We ran r2SCAN+rVV10 on La6Bi2TeSe3 (C2/m) and found that its unscreened plasma frequency is 2.75 eV, its square root of the mean-square Fermi velocity is 4.54 ×10⁵ m/s, its product of electrical resistivity ρ and carrier mean free path λ is 30.9 ×10⁻¹⁶ Ω m², its minimum unscreened plasma frequency is 2.68 eV, its maximum Drude plasma frequency is 2.82 eV and its figure of merit ρλ along the optimal transport axis is 30.1 ×10⁻¹⁶ Ω m².

We ran DFT-r2SCAN on FePdSb4 (P2/m) and found that its unscreened plasma frequency is 3.06 eV, its square root of the mean-square Fermi velocity is 6.15 ×10⁵ m/s, its product of electrical resistivity ρ and carrier mean free path λ is 33.8 ×10⁻¹⁶ Ω m², its minimum unscreened plasma frequency is 1.47 eV, its maximum Drude plasma frequency is 4.67 eV and its figure of merit ρλ along the optimal transport axis is 15.1 ×10⁻¹⁶ Ω m².

We ran DFT-r2SCAN on TaV5Ga6 (P2/m) and found that its unscreened plasma frequency is 3.64 eV, its square root of the mean-square Fermi velocity is 3.96 ×10⁵ m/s, its product of electrical resistivity ρ and carrier mean free path λ is 16.0 ×10⁻¹⁶ Ω m², its minimum unscreened plasma frequency is 2.72 eV, its maximum Drude plasma frequency is 4.41 eV and its figure of merit ρλ along the optimal transport axis is 11.1 ×10⁻¹⁶ Ω m².

We ran DFT-r2SCAN on Hf3Ni2Pd2As4 (Pm) and found that its unscreened plasma frequency is 0.94 eV, its square root of the mean-square Fermi velocity is 2.53 ×10⁵ m/s, its product of electrical resistivity ρ and carrier mean free path λ is 151 ×10⁻¹⁶ Ω m², its minimum unscreened plasma frequency is 0.66 eV, its maximum Drude plasma frequency is 1.14 eV and its figure of merit ρλ along the optimal transport axis is 96.2 ×10⁻¹⁶ Ω m².

We ran DFT-r2SCAN on Fe3PtP8 (P2/m) and found that its unscreened plasma frequency is 2.12 eV, its square root of the mean-square Fermi velocity is 4.13 ×10⁵ m/s, its product of electrical resistivity ρ and carrier mean free path λ is 45.7 ×10⁻¹⁶ Ω m², its minimum unscreened plasma frequency is 0.66 eV, its maximum Drude plasma frequency is 3.15 eV and its figure of merit ρλ along the optimal transport axis is 20.7 ×10⁻¹⁶ Ω m².

When CaY2Ir9 (R-3m) is calculated with DFT-r2SCAN, the unscreened plasma frequency is 3.12 eV, the square root of the mean-square Fermi velocity is 2.78 ×10⁵ m/s, the product of electrical resistivity ρ and carrier mean free path λ is 15.3 ×10⁻¹⁶ Ω m², the minimum unscreened plasma frequency is 3.03 eV, the maximum Drude plasma frequency is 3.17 eV and the figure of merit ρλ along the optimal transport axis is 15.0 ×10⁻¹⁶ Ω m².

We ran DFT-r2SCAN on TaSi (P2_13) and found that its unscreened plasma frequency is 4.44 eV, its square root of the mean-square Fermi velocity is 6.38 ×10⁵ m/s and its product of electrical resistivity ρ and carrier mean free path λ is 16.2 ×10⁻¹⁶ Ω m².

We ran DFT-r2SCAN on CoPt5 (P4/mmm) and found that its unscreened plasma frequency is 6.82 eV, its square root of the mean-square Fermi velocity is 4.95 ×10⁵ m/s, its product of electrical resistivity ρ and carrier mean free path λ is 6.35 ×10⁻¹⁶ Ω m², its minimum unscreened plasma frequency is 5.23 eV, its maximum Drude plasma frequency is 7.48 eV and its figure of merit ρλ along the optimal transport axis is 5.34 ×10⁻¹⁶ Ω m².

When ZnMn2S4 (Fd-3m) is calculated with DFT-r2SCAN, the unscreened plasma frequency is 2.35 eV, the square root of the mean-square Fermi velocity is 2.96 ×10⁵ m/s, the product of electrical resistivity ρ and carrier mean free path λ is 28.0 ×10⁻¹⁶ Ω m² and the spin polarization of the current is 100 %.

We ran DFT-r2SCAN on AgZn6Ga12 (R-3) and found that its unscreened plasma frequency is 5.39 eV, its square root of the mean-square Fermi velocity is 8.30 ×10⁵ m/s, its product of electrical resistivity ρ and carrier mean free path λ is 15.0 ×10⁻¹⁶ Ω m², its minimum unscreened plasma frequency is 5.26 eV, its maximum Drude plasma frequency is 5.63 eV and its figure of merit ρλ along the optimal transport axis is 14.0 ×10⁻¹⁶ Ω m².

When Hf2CS MAX phase (P6_3/mmc) is calculated with DFT-r2SCAN, the unscreened plasma frequency is 3.44 eV, the square root of the mean-square Fermi velocity is 6.86 ×10⁵ m/s, the product of electrical resistivity ρ and carrier mean free path λ is 30.2 ×10⁻¹⁶ Ω m², the minimum unscreened plasma frequency is 2.80 eV, the maximum Drude plasma frequency is 3.72 eV and the figure of merit ρλ along the optimal transport axis is 25.8 ×10⁻¹⁶ Ω m².

When Y2PdGeSi (C2/m) is calculated with DFT-r2SCAN, the unscreened plasma frequency is 2.66 eV, the square root of the mean-square Fermi velocity is 3.92 ×10⁵ m/s, the product of electrical resistivity ρ and carrier mean free path λ is 29.3 ×10⁻¹⁶ Ω m², the minimum unscreened plasma frequency is 2.10 eV, the maximum Drude plasma frequency is 2.97 eV and the figure of merit ρλ along the optimal transport axis is 24.0 ×10⁻¹⁶ Ω m².

When Pd2AuZn6 (P-62m) is calculated with DFT-r2SCAN, the unscreened plasma frequency is 6.77 eV, the square root of the mean-square Fermi velocity is 9.53 ×10⁵ m/s, the product of electrical resistivity ρ and carrier mean free path λ is 11.4 ×10⁻¹⁶ Ω m², the minimum unscreened plasma frequency is 5.59 eV, the maximum Drude plasma frequency is 7.29 eV and the figure of merit ρλ along the optimal transport axis is 10.7 ×10⁻¹⁶ Ω m².

When MnCoNiSi (F-43m) is calculated with DFT-r2SCAN, the unscreened plasma frequency is 6.05 eV, the square root of the mean-square Fermi velocity is 6.86 ×10⁵ m/s, the product of electrical resistivity ρ and carrier mean free path λ is 11.9 ×10⁻¹⁶ Ω m² and the spin polarization of the current is 96 %.

When YSc3Pd8Sn4 (R-3m) is calculated with DFT-r2SCAN, the unscreened plasma frequency is 3.93 eV, the square root of the mean-square Fermi velocity is 5.07 ×10⁵ m/s, the product of electrical resistivity ρ and carrier mean free path λ is 17.0 ×10⁻¹⁶ Ω m², the minimum unscreened plasma frequency is 3.51 eV, the maximum Drude plasma frequency is 4.13 eV and the figure of merit ρλ along the optimal transport axis is 15.5 ×10⁻¹⁶ Ω m².

When MoAl3 (Immm) is calculated with DFT-r2SCAN, the unscreened plasma frequency is 3.02 eV, the square root of the mean-square Fermi velocity is 3.92 ×10⁵ m/s, the product of electrical resistivity ρ and carrier mean free path λ is 23.4 ×10⁻¹⁶ Ω m², the minimum unscreened plasma frequency is 2.77 eV, the maximum Drude plasma frequency is 3.19 eV and the figure of merit ρλ along the optimal transport axis is 21.4 ×10⁻¹⁶ Ω m².

When La4RuPd3 (Pmm2) is calculated with DFT-r2SCAN, the unscreened plasma frequency is 3.63 eV, the square root of the mean-square Fermi velocity is 4.47 ×10⁵ m/s, the product of electrical resistivity ρ and carrier mean free path λ is 17.4 ×10⁻¹⁶ Ω m², the minimum unscreened plasma frequency is 3.16 eV, the maximum Drude plasma frequency is 4.01 eV and the figure of merit ρλ along the optimal transport axis is 15.0 ×10⁻¹⁶ Ω m².

We ran DFT-r2SCAN on Sr2CaRh4As3 (P-4m2) and found that its unscreened plasma frequency is 2.57 eV, its square root of the mean-square Fermi velocity is 3.62 ×10⁵ m/s, its product of electrical resistivity ρ and carrier mean free path λ is 28.9 ×10⁻¹⁶ Ω m², its minimum unscreened plasma frequency is 2.41 eV, its maximum Drude plasma frequency is 2.87 eV and its figure of merit ρλ along the optimal transport axis is 24.0 ×10⁻¹⁶ Ω m².

We ran DFT-r2SCAN on Sr3CaAl8 (P3m1) and found that its unscreened plasma frequency is 4.36 eV, its square root of the mean-square Fermi velocity is 5.95 ×10⁵ m/s, its product of electrical resistivity ρ and carrier mean free path λ is 16.4 ×10⁻¹⁶ Ω m², its minimum unscreened plasma frequency is 3.78 eV, its maximum Drude plasma frequency is 4.62 eV and its figure of merit ρλ along the optimal transport axis is 15.1 ×10⁻¹⁶ Ω m².

When K4Tl3Cl8 (C2/m) is calculated with r2SCAN+rVV10, the unscreened plasma frequency is 1.66 eV, the square root of the mean-square Fermi velocity is 2.33 ×10⁵ m/s, the product of electrical resistivity ρ and carrier mean free path λ is 63.3 ×10⁻¹⁶ Ω m², the minimum unscreened plasma frequency is 1.25 eV, the maximum Drude plasma frequency is 1.93 eV and the figure of merit ρλ along the optimal transport axis is 45.9 ×10⁻¹⁶ Ω m².

When Sc2PtCu (Fm-3m) is calculated with DFT-r2SCAN, the unscreened plasma frequency is 5.44 eV, the square root of the mean-square Fermi velocity is 5.76 ×10⁵ m/s and the product of electrical resistivity ρ and carrier mean free path λ is 9.81 ×10⁻¹⁶ Ω m².

When LaHfNi2Al4 (Amm2) is calculated with DFT-r2SCAN, the unscreened plasma frequency is 3.05 eV, the square root of the mean-square Fermi velocity is 3.84 ×10⁵ m/s, the product of electrical resistivity ρ and carrier mean free path λ is 22.4 ×10⁻¹⁶ Ω m², the minimum unscreened plasma frequency is 2.01 eV, the maximum Drude plasma frequency is 3.49 eV and the figure of merit ρλ along the optimal transport axis is 18.0 ×10⁻¹⁶ Ω m².

When CoNiPt2 (Pmmm) is calculated with DFT-r2SCAN, the unscreened plasma frequency is 6.43 eV, the square root of the mean-square Fermi velocity is 4.87 ×10⁵ m/s, the product of electrical resistivity ρ and carrier mean free path λ is 7.31 ×10⁻¹⁶ Ω m², the minimum unscreened plasma frequency is 5.62 eV, the maximum Drude plasma frequency is 7.17 eV and the figure of merit ρλ along the optimal transport axis is 5.59 ×10⁻¹⁶ Ω m².

When MgIr2B2 (I4/mmm) is calculated with DFT-r2SCAN, the unscreened plasma frequency is 3.37 eV, the square root of the mean-square Fermi velocity is 6.32 ×10⁵ m/s, the product of electrical resistivity ρ and carrier mean free path λ is 30.7 ×10⁻¹⁶ Ω m², the minimum unscreened plasma frequency is 2.60 eV, the maximum Drude plasma frequency is 3.69 eV and the figure of merit ρλ along the optimal transport axis is 24.5 ×10⁻¹⁶ Ω m².

We ran DFT-r2SCAN on BaY3Ru (Pmma) and found that its unscreened plasma frequency is 1.97 eV, its square root of the mean-square Fermi velocity is 2.53 ×10⁵ m/s, its product of electrical resistivity ρ and carrier mean free path λ is 35.6 ×10⁻¹⁶ Ω m², its minimum unscreened plasma frequency is 1.66 eV, its maximum Drude plasma frequency is 2.20 eV and its figure of merit ρλ along the optimal transport axis is 30.7 ×10⁻¹⁶ Ω m².

When Ba2SrTcO6 (P2_1/c) is calculated with DFT-r2SCAN, the unscreened plasma frequency is 0.33 eV, the square root of the mean-square Fermi velocity is 0.73 ×10⁵ m/s, the product of electrical resistivity ρ and carrier mean free path λ is 368 ×10⁻¹⁶ Ω m², the minimum unscreened plasma frequency is 0.25 eV, the maximum Drude plasma frequency is 0.37 eV and the figure of merit ρλ along the optimal transport axis is 292 ×10⁻¹⁶ Ω m².

We ran DFT-r2SCAN on LaAu2In (P63/mmc) and found that its unscreened plasma frequency is 4.80 eV, its square root of the mean-square Fermi velocity is 6.23 ×10⁵ m/s, its product of electrical resistivity ρ and carrier mean free path λ is 14.5 ×10⁻¹⁶ Ω m², its minimum unscreened plasma frequency is 4.39 eV, its maximum Drude plasma frequency is 4.99 eV and its figure of merit ρλ along the optimal transport axis is 13.7 ×10⁻¹⁶ Ω m².

When BaMgGe2 (Pnma) is calculated with DFT-r2SCAN, the unscreened plasma frequency is 1.94 eV, the square root of the mean-square Fermi velocity is 4.84 ×10⁵ m/s, the product of electrical resistivity ρ and carrier mean free path λ is 69.1 ×10⁻¹⁶ Ω m², the minimum unscreened plasma frequency is 1.36 eV, the maximum Drude plasma frequency is 2.72 eV and the figure of merit ρλ along the optimal transport axis is 39.5 ×10⁻¹⁶ Ω m².

We ran DFT-r2SCAN on Y3CoAu (C2/m) and found that its unscreened plasma frequency is 2.05 eV, its square root of the mean-square Fermi velocity is 2.05 ×10⁵ m/s, its product of electrical resistivity ρ and carrier mean free path λ is 26.5 ×10⁻¹⁶ Ω m², its minimum unscreened plasma frequency is 1.87 eV, its maximum Drude plasma frequency is 2.36 eV and its figure of merit ρλ along the optimal transport axis is 21.8 ×10⁻¹⁶ Ω m².

When BaAgAu2 (R-3m) is calculated with DFT-r2SCAN, the unscreened plasma frequency is 4.14 eV, the square root of the mean-square Fermi velocity is 8.99 ×10⁵ m/s, the product of electrical resistivity ρ and carrier mean free path λ is 26.9 ×10⁻¹⁶ Ω m², the minimum unscreened plasma frequency is 2.30 eV, the maximum Drude plasma frequency is 4.80 eV and the figure of merit ρλ along the optimal transport axis is 20.9 ×10⁻¹⁶ Ω m².

We ran DFT-r2SCAN on V4GaAl (Cmmm) and found that its unscreened plasma frequency is 2.62 eV, its square root of the mean-square Fermi velocity is 2.10 ×10⁵ m/s, its product of electrical resistivity ρ and carrier mean free path λ is 16.0 ×10⁻¹⁶ Ω m², its minimum unscreened plasma frequency is 1.22 eV, its maximum Drude plasma frequency is 3.57 eV and its figure of merit ρλ along the optimal transport axis is 8.69 ×10⁻¹⁶ Ω m².

When Ta3GeB (Cmcm) is calculated with DFT-r2SCAN, the unscreened plasma frequency is 2.93 eV, the square root of the mean-square Fermi velocity is 4.47 ×10⁵ m/s, the product of electrical resistivity ρ and carrier mean free path λ is 27.0 ×10⁻¹⁶ Ω m², the minimum unscreened plasma frequency is 2.78 eV, the maximum Drude plasma frequency is 3.07 eV and the figure of merit ρλ along the optimal transport axis is 24.9 ×10⁻¹⁶ Ω m².